Within r²SCAN, heavily Sc-doped GaN (P6₃mc) at a doping level of 6.1×10²⁰ cm⁻³ (1.39% of Ga replaced) (periodic impurity array (q = 0), undoped r2SCAN latt. params., site sym. 3m) (remark: not checked against measurements) is found to have an average Sc nearest-neighbor distance of 2.060 Å, a minimum nearest-neighbour distance of Sc of 2.056 Å, a maximum nearest-neighbor (NN) distance d<sub>max</sub> of Sc of 2.072 Å, a deviation of the scandium position from the ideal site of 0.04 Å and an average nearest-neighbor distance of the replaced atom in the undoped crystal of 1.948 Å.